{"compound": "the gas-phase reaction YCp2Ph → YCp2 + Ph", "method": "PBE0-D3(BJ)", "r(Y-C), leaving ligand, reactant geometry [Å]": 2.326, "total Wiberg-Mayer bond order to the leaving ligand": 0.68, "relaxed force constant of the breaking bond [N/m]": 157, "q_Bader(leaving ligand) in the reactant [e]": -0.68, "electronic dissociation energy with fragments kept at their geometries in the reactant [kJ mol⁻¹]": 359}
{"compound": "gas-phase reaction YCp3(CO) → YCp3 + CO", "method": "PBE0-D3(BJ)", "r(Y-C), leaving ligand, reactant geometry [Å]": 2.477, "total Wiberg-Mayer bond order to the leaving ligand": 0.46, "relaxed force constant of the breaking bond [N/m]": 70, "q_Bader(leaving ligand) in the reactant [e]": -0.09, "electronic dissociation energy with fragments kept at their geometries in the reactant [kJ mol⁻¹]": 61}